Simulation summary

With GGA-PBEsol, we obtain for ordered GeS0.5Se0.5 (No. 166) a Voigt–Reuss–Hill shear modulus of 51.36 GPa, a VRH-averaged elastic modulus E of 123.5 GPa, an elastic modulus C11 of 133.8 GPa, an elastic modulus C12 of 27.99 GPa, an elastic modulus C13 of 46.04 GPa and an elastic modulus C33 of 113.6 GPa. Calculations on Hf3Sn (No. 223) with PET-OMat-S (machine-learned potential) yield a Voigt–Reuss–Hill shear modulus of 33.04 GPa, a VRH-averaged elastic modulus E of 89.71 GPa, an elastic modulus C11 of 176.7 GPa, an elastic modulus C12 of 69.31 GPa, an elastic modulus C44 of 23.61 GPa and a Poisson's ratio (Voigt–Reuss–Hill average) of 0.358. With EAM (force field), we obtain for AuAg (Pmmn) an atomic volume of 16.9 Å³ per atom. Calculations on BaRhCoP2 (I-4m2) (on the lattice of BaRhCoAs2) with HSE06 hybrid DFT yield a calculated band gap of 0.00 eV. Calculations on Nb11Cu (Immm) with r2SCAN meta-GGA yield a minimum optical phonon frequency ω_min at the Γ point (imaginary modes negative) of 101.5 cm^-1. Calculations on VPd2Cu (P4/mmm) with mBEEF yield a near-Fermi-level density of states (DOS, window half-width ≈ 0.2 eV) of 0.813 states/eV per atom and a mean carrier speed at the Fermi energy of 3.647 10⁵ m/s. With HLE17, we obtain for Cd2Pb3S2Te3 (No. 160) a hole effective mass (harmonic mean over directions) of 0.456 m0. Calculations on Ba3PCl3 (No. 221) with DFT-LDA yield a hole effective mass (harmonic mean over directions) of 0.347 m0. Calculations on Zr6Cr3CuIr2 (Cmmm) with r2SCAN meta-GGA yield a calculated band gap of 0.00 eV. Calculations on Zr2AgZn (No. 25) with DFT-LDA yield an atomic volume of 18.0 Å³ per atom. Calculations on Ga2AlPSb2 (No. 119) with PET-OMat-S (machine-learned potential) yield an elastic modulus C44 of 7.85 GPa, a Poisson's ratio (Voigt–Reuss–Hill average) of 0.391, a polycrystalline longitudinal sound velocity of 3.837 km s⁻¹, a v_t (polycrystal) of 1.621 km s⁻¹ and an elastic-constant Debye temperature T_D of 196.3 K. Calculations on sodium bismuth titanate (NaBiTi2O6) (No. 99) with r2SCAN meta-GGA yield a calculated band gap of 2.83 eV. Measurements on Na0.5Bi0.5TiO3 (alloy, R3c) find an optical gap of 3.03 eV (ceramic, direct-gap Tauc extrapolation, UV-visible Tauc plot). Calculations on Ta4Pd (No. 69) with PET-OMAD-S (machine-learned potential) (remark: without LO-TO splitting) yield a highest phonon wavenumber at q = 0 (without LO–TO splitting) of 182 cm^-1. Calculations on LaScTa2O8 (No. 5) (-2% biaxial strain in the (100) plane) with r2SCAN meta-GGA yield a minimum optical phonon frequency ω_min at the Γ point (imaginary modes negative) of 85.84 cm^-1, a mean high-frequency relative permittivity of 4.688 and an orientationally averaged refractive index in the long-wavelength limit of 2.165. With MN15, we obtain for Ge2Bi2STe4 (No. 160) a calculated band gap of 2.04 eV. Calculations on ZrCo2As2 (No. 139) with MACE-MPA-0 (machine-learned potential) yield a minimum optical phonon frequency ω_min at the Γ point (imaginary modes negative) of 79.78 cm^-1. With RPA@r2SCAN, we obtain for Sr2CaMgO4 (No. 119) a formation energy of -2.94 eV/atom. With GGA-PBEsol, we obtain for Zr2Pt2GaSb (No. 122) (at 1 GPa) (remark: without LO-TO splitting) a highest phonon wavenumber at q = 0 (without LO–TO splitting) of 238 cm^-1. With GGA-PBEsol, we obtain for ordered Mg0.5Zn0.5Te (No. 122) (-1% biaxial strain in the (110) plane) (remark: without LO-TO splitting) a highest phonon wavenumber at q = 0 (without LO–TO splitting) of 257 cm^-1. With DFT-LDA, we obtain for BaIr2Ni (No. 160) (remark: doubtful: it includes the strain energy of another functional's geometry) a formation energy of -0.04 eV/atom. With GGA-PBEsol, we obtain for NiMgGe (P4/nmm) a c-axis resistivity–mean free path product of 11.10 10⁻¹⁶ Ω m². With GGA-PBEsol, we obtain for L12 MnPt3 a minimum optical phonon frequency ω_min at the Γ point (imaginary modes negative) of 125.0 cm^-1. With GGA-PBEsol, we obtain for YNbN2 (No. 194) (+1.5% biaxial strain in the (0001) plane) an atomic volume of 12.2 Å³ per atom. With GFN1-xTB (tight binding), we obtain for ordered InAs0.4P0.6 (No. 160) a bulk modulus B of 61 GPa. With GGA-PBEsol, we obtain for rutile-type zirconia (+2% biaxial strain in the (001) plane) an energy difference ΔE with respect to the unstrained lattice of 9.931 meV/atom and a mean in-plane stress σ_∥ (positive = tensile) of 6.405 GPa. With r2SCAN meta-GGA, we obtain for Sc2SiO5 (Cmc21) a calculated band gap of 4.61 eV. Calculations on TiVGe (No. 139) with MACE-MPA-0 (machine-learned potential) yield a bulk modulus B of 151 GPa. Calculations on NaScRuH6 (F-43m) with PET-OMAD-S (machine-learned potential) yield a Voigt–Reuss–Hill shear modulus of 37.29 GPa, a VRH-averaged elastic modulus E of 95.36 GPa, an elastic modulus C11 of 118.8 GPa, an elastic modulus C12 of 48.34 GPa, an elastic modulus C44 of 38.73 GPa and a Poisson's ratio (Voigt–Reuss–Hill average) of 0.279. With rMS-RPBEl, we obtain for ZnHfN2 (P3m1) (+4.5% uniaxial strain along [0001]) a calculated E_g^dir of 2.080 eV. Calculations on InGeS3 (No. 162) with r2SCAN+D3(BJ) yield a calculated band gap of 1.48 eV. Calculations on ScInAl2O6 (No. 164) (at 12 GPa) with HSE06 hybrid DFT yield a calculated band gap of 5.11 eV. With GGA-PBEsol, we obtain for SrAuZn2Si (No. 42) an atomic volume of 19.4 Å³ per atom.